Relaxed structures from a DFT study of a free-standing 1.84 nm thick (110) film of Ni (Fm-3m); 15 atomic layers

They can include metastable forms, forms that only their symmetry keeps from distorting, and reference structures, such as a clean host or a free molecule. Many lattices were held, and may come from another functional.

A film (15 Ni atoms, net moment 9.5 μB), relaxed in PBEsol:
15
Lattice="2.4478 0 0 0 3.4617 0 0 0 32.1" pbc="T T F"
Ni 0 0 7.565
Ni 1.224 1.731 8.664
Ni 0 0 9.925
Ni 1.224 1.731 11.151
Ni 0 0 12.364
Ni 1.224 1.731 13.599
Ni 0 0 14.821
Ni 1.224 1.731 16.05
Ni 0 0 17.279
Ni 1.224 1.731 18.501
Ni 0 0 19.736
Ni 1.224 1.731 20.949
Ni 0 0 22.175
Ni 1.224 1.731 23.436
Ni 0 0 24.535
